Computed values

Crystal & Symmetry & System & Theory & Remark & Result \\
\hline
amorphous In-Zn-O with In:Zn = 1:5 & - & Zn atom (neighbours O at 1.86, 1.87 and 1.97 Å; nearest metal Zn at 2.91 Å; 2.49 Å from the defect) at an O vacancy (charge +2; the missing O was bonded to 4 Zn; nearest metals Zn at 1.9 Å, Zn at 2.2 Å, Zn at 2.5 Å, Zn at 2.5 Å and Zn at 3.3 Å) & r²SCAN ΔSCF & not checked against measurements; a learned potential made the glass; without the cell's charged background, about 0.2 eV higher per unit of positive charge & core-level Zn 2p binding-energy shift (relative to its element's mean in the defect-free film) 1.11 eV \\
amorphous SiO2 surface with 1.4 free OH/nm² & - & etch step (*O)Si(OH)3 + H2O(g) → *OH + Si(OH)4(g) (H2O breaking the last Si-O back bond; once the site has reacted with 2 H2O), at the silicon atom originally bound to oxygen at 1.61, 1.63, 1.63 and 1.63 Å, with the 1.63 Å bond being cleaved, 1.45 nm² slab model & HSE06-D3(BJ)//r²SCAN+rVV10 with a ωB97M-V cluster correction & r2SCAN+rVV10 missed its lab check on barriers; one patch of a glass that a learned potential made; one site of one small amorphous model; the reference surface relaxed to a lower form; the surface is metastable, as it has a lower form & activation barrier (from the adsorbed state) 1.64 eV; transition-state energy (relative to the separated reactants) 0.98 eV; reverse barrier (from the adsorbed products) 1.16 eV; overall barrier (largest rise from any state to a later one, desorption included) 1.64 eV \\
iridium & Fm-3m, No. 225 & substrate-free layer, 3.11 nm thick, parallel to the (111) plane, 14 atomic planes, ordered array of 7.8 F adatoms per nm² on the upper surface, at 300 K, current flow in the [10-1] direction & PBEsol on rescaled r²SCAN geometries & not checked against measurements & ballistic conductance per width 59.9 G₀/nm; ballistic conductance per cross-sectional area 1.50 ×10¹⁵ S/m²; ratio to the bulk's ballistic conductance per area 0.733; ratio to the bulk's conductivity (at the same constant relaxation time) 0.549; ratio to the clean film's ballistic conductance (along the same crystal direction) 0.853 \\
adsorbate-free Ni(111) surface & - & ordered monolayer of the phosphonic acid C18H39O3P (R-PO(OH)2 → RPO3H* + ½ H2, R = octadecyl) & optB88-vdW on rev-vdW-DF2 geometries & this kind of calculation missed its lab check & packing density with the lowest energy per molecule (out of 3.21, 3.85 and 4.81) 3.21 molecules/nm² \\
the reaction CH3CH2I* → CH2CH2I* + H* on Rh(111) precovered with 6.0 Cl per nm² & - & 1.01 nm² cell & rev-vdW-DF2 & this method missed its lab check on clean surfaces' barriers; any barrier to entering the layer is left out & energy of the transition state relative to the gas-phase reactant 0.13 eV \\
nickel monoaluminide & Pm-3m, No. 221 & zirconium atoms randomly occupying aluminum lattice sites, 2.8 defects per 100 lattice sites, i.e. 6% of the Al sublattice & LDA on PBEsol geometries & - & density of states at the Fermi level 0.39 states/(eV atom) \\
ZrSiO4 & I41/amd & vacancy of Si, charge 0, spin 1, about C1 symmetry, nucleus: Zr with 8 O at 2.03 to 2.46 Å, 3.39 Å from the atom with the most spin & r²SCAN on HSE06 geometries & a lower, rearranged state exists; the state is in doubt & quadrupole coupling eQVzz/h of ⁹¹Zr -44.4 MHz; net spin on the atom (in its Voronoi cell) 0.007 electrons \\
amorphous indium gallium zinc oxide with an atomic ratio of In:Ga:Zn = 3:2:1 & - & H atom (neighbours Ga at 1.65 Å (which has 3 O), Zn at 1.75 Å (3 O); nearest O at 2.54 and 2.62 Å) at an O vacancy holding two H (charge 0; as two H on metals; the missing O was bonded to 2 In, 1 Ga and 1 Zn; nearest metals Zn at 1.7 Å, Ga at 2.0 Å, In at 2.8 Å, In at 2.8 Å and In at 3.2 Å) & LAK on r²SCAN geometries & such values missed their lab check, which had only other elements; a learned potential made the glass; includes a lasting rearrangement of the glass & quadrupole coupling C_Q of ²H 0.089 MHz; field-gradient asymmetry η 0.08 \\
Mo/Ag(111) (single adatom, 1.5% biaxial compression) & - & - & transition-state theory on r²SCAN+rVV10 & not checked against measurements; only a scale, as the barrier is under 3 kT & rate per path of hopping in the easiest direction (25 °C) 3.5e+11 s⁻¹; rate per path of hopping in the easiest direction (100 °C) 4.4e+11 s⁻¹; rate per path of hopping in the easiest direction (250 °C) 5.8e+11 s⁻¹; rate per path of hopping in the easiest direction (400 °C) 6.7e+11 s⁻¹ \\
gas-phase protolysis Ti(N(CH3)2)3Cp + HCOOH → Ti(N(CH3)2)3(HCOO) + CpH & - & - & r²SCAN-D4//ωB97X-D3(BJ) & the same calculation in ωB97M-V missed its lab check on transition metals' reaction enthalpies & reaction enthalpy at 298 K -34.6 kJ/mol \\
H3PO4-assisted hydrolysis of the Ge-H bond in GeH(SiH3)2-H, a SiGe cluster model, in water & - & 3 additional explicit water molecules, 1 M etchant, direct pathway without adduct formation & ωB97M-V/C-PCM//B3LYP-D4 & this method missed its lab check; ωB97M-V's barriers for Ge and SiGe are far above those from measured etch rates & Gibbs energy barrier at 25 °C (largest rise from the reactants or any minimum reached first) 152.5 kJ/mol; log10 of the Eyring rate per bond in s⁻¹ (25 °C, 1 mol/L of etchant) -13.9 \\
TiCl4 + CH3CH2OH → Ti(CH3CH2O)Cl3 + HCl (gas-phase protonolysis) & - & - & ωB97X-D3(BJ) & - & Ti-O distance (new bond in the first product) 1.71 Å; Ti-O Mayer bond order (new bond in the first product) 1.18; Hirshfeld charge on the Ti in the first product 0.48 e; H-Cl distance (new bond in the second product) 1.28 Å; H-Cl Mayer bond order (new bond in the second product) 0.99 \\
zinc-blende gallium phosphide & - & Mg substitutional on Ga adjacent to interstitial H, charge 0, Cs symmetry, local vibrational mode: the highest of 6, mainly a stretch of P-H & r2SCAN meta-GGA & the cell may be too small & share of the mode's kinetic energy (on the defect's H) 0.97; share of the mode's kinetic energy (on a P 1.41 Å from the defect's H) 0.03; angle of the motion from a ⟨111⟩ direction (for the defect's H) 10 degrees \\
niobium monocarbide & Fm-3m, No. 225 & bound N–vacancy pair, with the vacancy on the C site, & r²SCAN+rVV10 on rescaled r²SCAN geometries & not checked against measurements & log10 of the vacancies per host atom needed to trap half of the N (100 °C) -66.6; log10 of the vacancies per host atom needed to trap half of the N (400 °C) -36.5; log10 of the vacancies per host atom needed to trap half of the N (800 °C) -22.5 \\
S at the Ru(0001)/N-terminated wurtzite AlN(000-1) coincidence interface & - & one solute per 0.76 nm² of interface, lattice-matched at 4:3 surface cells with a 30° twist, mismatch strain of 0.5% and 0.5% taken up by AlN & r2SCAN meta-GGA & this method missed its lab check; an idealized interface, with no sites tried inside the AlN; includes a transfer of charge that parted faces wouldn't have & Rice-Wang change in the work of separation per solute atom (negative if embrittling) (solute on the AlN fracture surface) -0.56 eV; change in the work of separation per area (solute on the AlN fracture surface) -0.12 J/m² \\
amorphous In-Zn-O with In:Zn = 1:1 & - & O atom (bonded to 3 In and 1 Zn at 2.02 to 2.44 Å), defect-free, melt-quenched sample 7 & HSE06 on r²SCAN geometries & such values missed their lab check; a learned potential made the glass & quadrupole coupling C_Q of ¹⁷O 3.14 MHz \\
Zn_Hf point defect close to the interface of amorphous HfO2 on amorphous InGa3Zn2O8 & - & distance to interface 1 = 1.0 Å, in a-HfO2, O coordination number 5 & HSE06 hybrid DFT & one site in one model; a metastable level; involves a charge at which the stack's own anions bond to each other; this method missed its lab check; includes rebonding & mass-weighted displacement ΔQ between the charge states (0/-1) 7.5 amu^½ Å \\
aqueous cleavage of the Si-O bond of Si(C2H5)(CH3)2-OSiH3 (a cluster model of a silylated oxide or low-k film) by HF & - & 3 additional explicit waters, etchant concentration 1 mol/L, associative mechanism, alternative to the lowest-energy path located & PBE0-D3(BJ)/SMD//B3LYP-D4 & this method missed its lab check & Gibbs energy barrier at 25 °C (largest rise from the reactants or any minimum reached first) 116.2 kJ/mol \\
monoclinic ZrO2 & P21/c & C on O's site next to Ge on Zr's site, charge -1, spin 1/2, on the O site with 4 Zr at a mean 2.21 Å, about C1 symmetry, nucleus: O with 3 Zr at 2.08 to 2.15 Å, 2.61 Å from the atom with the most spin & DD-PBE0 on HSE06 geometries & this charge is never the stable one & isotropic ¹⁷O hyperfine coupling a -23.0 MHz; axial ¹⁷O hyperfine coupling b (A∥ = a + 2b) -11.4 MHz; quadrupole coupling eQVzz/h of ¹⁷O 1.42 MHz; net spin on the atom (in its Voronoi cell) 0.071 electrons \\
zirconium & P6_3/mmc, No. 194 & substitutional Mn on the Zr site at a prismatic ⟨a⟩ edge dislocation, slip vector 1/3⟨11-20⟩, slip plane (1-100), dislocation line parallel to [0001], linear defect density 1 per 10.2 Å & DFT (PBEsol) & - & distance from Mn to its nearest atom (at the core) 2.48 Å; Löwdin charge of Mn (at the core) 0.25 e; distance of its best site from the core's centre 1.7 Å; excess Voronoi volume of its best site in the clean core -4.2 % \\
one Zr atom on free-standing monolayer 1T-PtSe2 with two Se vacancies, one in each face and as close as they can be & - & at its deepest site & r²SCAN+rVV10 & at its deepest site the atom has taken the place of one Pt, which it pushed off; a lower state that displaces an atom of the sheet isn't counted & distance from the sheet's mid-plane 0.24 Å; Bader charge of Zr 1.91 e; Hirshfeld moment of Zr 0.00 μB; net spin moment 0.0 μB; shortest Zr-Pt distance 2.39 Å; shortest Zr-Se distance 2.68 Å \\
alpha-gallium nitride & - & Ge substitutional on Ga adjacent to interstitial F, charge 0, Cs symmetry, local vibrational mode: the highest of 8 found about its light atoms, mostly of atoms other than the defect's F & r2SCAN meta-GGA & further local modes may be missing & harmonic wavenumber 809 cm-1 \\
reaction ZrCp2Cl2* → ZrCp2Cl* + Cl* on Si-terminated ZrSi2(021) (axes c < a < b) & - & - & harmonic transition-state theory on optB88-vdW//rev-vdW-DF2 & the same calculation in rev-vdW-DF2 missed its lab check on barriers; DFT didn't follow the whole path & log10 of the forward rate constant in s⁻¹ (200 °C) 9.2; log10 of the forward rate constant in s⁻¹ (300 °C) 9.8; log10 of the forward rate constant in s⁻¹ (400 °C) 10.2; log10 of the backward rate constant in s⁻¹ (300 °C, per site at unit coverages) 7.3; log10 of the reaction probability per collision from the gas (300 °C) 0.0 \\
SiH3N(CH3)2(ads) → SiH2N(CH3)2(ads) + H(ads) on TaSi2(10-12) (Si termination, Br precoverage 7.9 nm⁻²) & - & supercell area of 1.53 nm² & rev-vdW-DF2 & this method missed its lab check on clean surfaces' barriers; the surface itself rearranges; an adsorbed state may be short-lived; it may split as it lands; the layer has a lower arrangement that the search missed; the layer rearranges into a higher form than its reference, and a lower one may exist; may include a further rebuilding of the surface & activation barrier from the adsorbed reactant 1.27 eV \\
c-indium(III) oxide & - & interstitial H adjacent to the O self-interstitial, M_tot = 1 μ_B at q = +2, M_tot = 0 μ_B at q = +1, metastable state at q = +1 & HISS + one-dimensional multiphonon theory with HSE06 coupling & the pair isn't bound at some charges; other routes probably dominate; such values missed their lab check badly, and real capture can be far faster & direct multiphonon capture cross-section at 300 K (electron capture at charge +2) 1e-15 cm² \\
an adlayer of atomic Cu on Al/Cu-terminated θ-CuAl2(101) & - & 1.41 nm² cell & rev-vdW-DF2 & not checked against measurements; the surface itself rearranges; may be far too high, as forms that rebuild the surface were set aside & mean formation energy per adsorbate (8.5 per nm², against Cu(s)) -0.04 eV \\
amorphous Ga-Zn-O with Ga:Zn = 1:5 & - & Zn atom (bonded to 3 O; 2.99 Å from the defect) at an O vacancy with one H 2.8 Å away (charge -1; as H on metal; the missing O was bonded to 1 Ga and 2 Zn; the metals nearest to the vacant site are Zn at 1.5 Å, Ga at 1.6 Å, Zn at 1.9 Å, Zn at 3.2 Å and Zn at 3.5 Å) & r2SCAN meta-GGA & not checked against measurements; a learned potential made the glass; metals trap two of the electrons, and in HSE06 such forms are almost never as stable as charge +1; without the cell's charged background, about 0.2 eV higher per unit of positive charge; with the core hole its sign may differ & initial-state Zn 1s binding-energy shift (relative to its element's mean in the defect-free film) 0.52 eV; initial-state Zn 1s binding-energy shift (relative to the same atom without the defect) -0.14 eV \\
tungsten disilicide & I4/mmm, No. 139 & Re_i diffusion & RPBE on r²SCAN geometries & not checked against measurements; may not be converged with the cell's size & solution energy at the highest saddle (against bulk Re) 8.97 eV \\
Al1 Cu3 & Pmmn, No. 59 & substrate-free layer, 0.84 nm thick, parallel to the (100) plane, 4-layer slab, cell setting with a shorter than b & PBEsol on rescaled r²SCAN geometries & not checked against measurements & excess energy over the bulk crystal (0 K) 0.276 eV/atom; excess energy per nominal surface area (0 K) 1.54 J/m² \\
hydrogen interstitial in the subsurface region of Ru(10-10) & - & least strongly bound atom of the H adlayer (14.4 nm⁻², 10 per cell), lowest-energy site at a depth of 2.15 to 4.3 Å, other adatoms remaining on the surface & RPBE on rescaled rev-vdW-DF2 geometries & the same calculation in rev-vdW-DF2 missed its lab check on pure metals & energy relative to H on the surface 0.68 eV \\
m-hafnia & - & Ni substitutional on Hf, charge state -2, 2 unpaired electrons & HSE06 hybrid DFT & - & distance from Ni to O (the nearest O) 1.97 Å; stretching force constant between Ni and O (the nearest O) 5.8 eV/Å²; distance from Ni to O (the 2nd nearest O) 2.04 Å; stretching force constant between Ni and O (the 2nd nearest O) 3.5 eV/Å²; distance from Ni to O (the 3rd nearest O) 2.09 Å; stretching force constant between Ni and O (the 3rd nearest O) 1.1 eV/Å² \\
C_O with added H near the a-Al2O3/a-InGa3Zn2O8 interface & - & d_int = 1.0 Å (in a-InGa3Zn2O8, from interface #1) & TASK & one site in one model; the glass itself may hold the carrier; the passivant doesn't stay bonded at the defect; includes a wider rearrangement of the stack; an unsure charge correction; its depth differs with its charge; the same calculation in HSE06 missed its lab check & transition level above valence band of amorphous InGa3Zn2O8 (+7/-1) 1.88 eV \\